Calculated properties

Crystal & System & Method & Remark & Gibbs free energy of TS3 (H transfer) relative to the separated reactants at 25 °C [kJ mol⁻¹] & ΔG‡ of TS4 measured from the separated reactants at 25 °C (B–O scission and H transfer) [kJ mol⁻¹] \\
\hline
neutral hydrolysis of the B–O bond of the borosilicate glass model cluster B(OH)$_{2}$–OSi(OH)$_{3}$ in water & pure water, 2 explicit water molecules added, via the associative pathway & DLPNO-CCSD(T)/CBS//B3LYP-D4 plus ωB97M-V/SMD solvation & this method missed its lab check; in ωB97M-V/SMD it lies below a neighboring minimum, so is no barrier from that side & 74.4 & 75.7 \\